First-principles data

We ran PBEsol on CrPd2Zn6 in C2/m, #12 (on the lattice of CrPd2Au6) and found that its density of electronic states g(E) within roughly 0.2 eV on either side of the Fermi level is 0.405 states/eV per atom, its spin polarization ratio near the Fermi energy is 9.50 % and its maximum spin magnetic moment on a single atom is 3.485 Bohr magnetons.
We ran BLYP+D3(BJ) on C16H48Ge4Ga2P2 in P-1, #2 and found that its electron effective mass m* is 0.51 m0.